Simulation summary

rhombohedral Bi2 O6 Ti1 Zn1 [R3] by r²SCAN → formation energy -1.96 eV/atom
monoclinic Ag3 Hg2 [C2/m] by SOGGA → formation energy -0.02 eV/atom
A15 Mo₃Sn [Pm3̄n] by SG4 → formation energy -0.03 eV/atom
orthorhombic Al1 Ga1 Ni1 [Amm2] by GGA-PBEsol → formation energy -0.38 eV/atom
orthorhombic Cd2 Hg1 S1 Te2 [Imm2] by PET-MAD-S 1.6 (machine-learned potential) → formation energy -0.47 eV/atom
tetragonal Ag1 In1 Pd1 Pt1 [I4/mmm] by AM05 → formation energy -0.28 eV/atom
Pb2Zn2S3Se [R-3m] by HSE → formation energy -0.52 eV/atom
HfZrZnAg [P4mm] by r2SCAN+SOC → formation energy -0.13 eV/atom
Pb2SnF8 [C2/m] by r²SCAN → formation energy -2.67 eV/atom
trigonal Cs1 F6 Li1 Sn1 [P312] by SevenNet-0 (machine-learned potential) → formation energy -2.73 eV/atom
orthorhombic Co6 Ga3 Nb2 Ti1 [Immm] by GGA-PBEsol → formation energy -0.42 eV/atom
SrPt2Cd3 [P6/mmm] by r²SCAN → formation energy -0.52 eV/atom
orthorhombic B2 Ni1 Pd1 [Pmn2₁] by r2SCAN+rVV10 → formation energy -0.10 eV/atom
orthorhombic Ba1 Ca1 Fe1 O5 Sr1 [Imm2] by WC (remark: doubtful) → formation energy -2.59 eV/atom
cubic Al1 O6 Sr2 V1 [Fm3̄m] by RPA@r2SCAN (remark: doubtful: it includes the strain energy of another functional's geometry) → formation energy -3.08 eV/atom
rhombohedral Ba1 Cd1 Ga1 Pd1 [R3m] by PET-MAD-S 1.6 (machine-learned potential) → formation energy -0.52 eV/atom
cubic In2 Rh1 [Fm3̄m] by r²SCAN → formation energy -0.40 eV/atom
monoclinic Bi1 Mg2 Na3 O6 [C2/m] by DFT-LDA → formation energy -1.97 eV/atom
tetragonal Ti5 W1 Zn2 [I4/mmm] by PET-OMat-S (machine-learned potential) → formation energy -0.11 eV/atom
trigonal Ag1 Cl3 Mg1 [P3̄1m] by DFT-LDA → formation energy -1.62 eV/atom
Al3In3SbAs5 [Cm] by optB86b-vdW (remark: doubtful: it includes the strain energy of another functional's geometry) → formation energy -0.11 eV/atom
orthorhombic Br3 Cs1 Pb1 [Cmcm] by vdW-DF-cx (remark: doubtful: it includes the strain energy of another functional's geometry) → formation energy -1.53 eV/atom
trigonal Ba1 F6 Ta2 [P3̄1m] by HSE → formation energy -2.74 eV/atom
orthorhombic ordered TiAuIn₁.₅Ga₀.₅ [Fmmm] by r2SCAN+SOC → formation energy -0.30 eV/atom
orthorhombic C1 N3 Ru1 W3 [Amm2] by HSE → formation energy 0.05 eV/atom
tetragonal Ni1 Ti1 Zr1 [P4/nmm] by PET-OMat-S (machine-learned potential) → formation energy -0.28 eV/atom
tetragonal Hf1 Mn3 P2 [I4mm] by MACE-MPA-0 (machine-learned potential) → formation energy -0.67 eV/atom
monoclinic ordered LaAlSe₁.₅S₀.₅ [Pm] by DFT-LDA (remark: doubtful: it includes the strain energy of another functional's geometry) → formation energy -1.40 eV/atom
cubic Bi1 Ca1 Pd1 [F4̄3m] by GGA-PBEsol → formation energy -0.71 eV/atom
rhombohedral ordered In₀.₈Al₀.₂P₀.₂Sb₀.₈ [R3m] by HSE → formation energy -0.22 eV/atom
hexagonal B8 Ti3 Y1 [P6/mmm] by r²SCAN → formation energy -0.90 eV/atom
tetragonal Ga2 Ni1 Pd1 [P4/mmm] by PET-OMat-S (machine-learned potential) → formation energy -0.44 eV/atom